Q³ α-cristobalite SiO2(101) surface (4.9 SiOH nm⁻²), band of the symmetric Si-C stretch of CH3 bonded to Si (mixed with the symmetric Si-O stretch of O bonded to two Si; one mode per cell) at the reacting site before the step O-SiMe3* + SiCl4 → O-SiCl3* + SiMe3Cl (earlier: SiMe3(NMe2) binds at O-H and loses NMe2 as HNMe2), 1.6 nm² cell / DFT (PBEsol) / average length of the bonds undergoing the stretching vibration: 1.864 angstrom